Calculated properties

A two-dimensional (2D) nanosheet of LiSbSe<sub>2</sub> was studied in PBEsol, where its min. optical phonon freq. at Γ (imag. as negative) equals -36.81 1/cm.
Within MEAM (force field), hcp Ir (P63/mmc) is found to have a Hill-averaged shear modulus G<sub>H</sub> of 222.1 GPa, an E<sub>VRH</sub> of 555.4 GPa and an energy relative to fcc of 39.87 meV per atom. Experiment gives Ir (Fm-3m) a shear modulus of 214 GPa and a Young's modulus of 517 GPa.
Within PET-OMat-S (machine-learned potential), Pb2ZrTiO6 (P4mm) is found to have an atomic volume of 14.3 Å³/atom.
Within PET-OMat-S (machine-learned potential), RuCuAl<sub>6</sub> intermetallic (P-6m2, No. 187) is found to have a B<sub>0</sub> of 112 GPa.